Simulation summary

Q: What does HSE give for O-vacancy-assisted migration of O-site F in rhombohedral lanthanum aluminate (R-3c, no. 167) (path: the lowest for long-range travel, charge +1) (remark: rough, as the host's stress is far from linear; a rival form or path lies close; the pair may not be bound; an unconfirmed saddle; not checked against measurements)?
A: The ΔV_m (> 0 if the migration barrier rises under compression) is 7.0 Å3, the strain derivative of the migration barrier for biaxial strain in the (001) plane (tensile positive) is -16 meV/%, the min. dE_m/dε over orientations (uniaxial stress ∥ [100], tensile ε > 0) is -65 meV/% and the highest change in migration barrier per unit tensile strain over all orientations, uniaxial stress along [100] is 30 meV/%.

Q: What does r²SCAN give for As_i diffusion in zinc-blende gallium phosphide (path: the lowest for long-range travel, charge +1) (remark: a rival form or path lies close; not checked against measurements)?
A: The ΔV_m (> 0 if the migration barrier rises under compression) is -1.5 Å3, the lowest slope of migration energy vs. tensile biaxial strain in the (001) plane among hop orientations is -11 meV/%, the biaxial strain sensitivity of the activation energy for migration, (001) plane, tension positive, signed maximum over orientations is 38 meV/%, the min. dE_m/dε over orientations (uniaxial stress ∥ [110], tensile ε > 0) is -60 meV/% and the highest change in migration barrier per unit tensile strain over all orientations, uniaxial stress along [110] is 57 meV/%.

Q: What does r²SCAN give for Fe_i diffusion in m-zirconia (path: the lowest for long-range travel along one line, charge +3) (remark: a change of spin could lower the barrier; a rival form or path lies close; not checked against measurements)?
A: The ΔV_m (> 0 if the migration barrier rises under compression) is 8.0 Å3.

Task: estimate the r²SCAN result for O-vacancy-assisted migration of O-site F in cubic yttrium oxide (Ia-3, no. 206) (path: the lowest for long-range travel, charge +3) (remark: the pair may not be bound; a rival form or path lies close; not checked against measurements).
Answer: ΔV_m (> 0 if the migration barrier rises under compression) 3.0 Å3, lowest slope of migration energy vs. tensile biaxial strain in the (001) plane among hop orientations -122 meV/%, biaxial strain sensitivity of the activation energy for migration, (001) plane, tension positive, signed maximum over orientations 47 meV/%, min. dE_m/dε over orientations (uniaxial stress ∥ [110], tensile ε > 0) -60 meV/% and highest change in migration barrier per unit tensile strain over all orientations, uniaxial stress along [110] 22 meV/%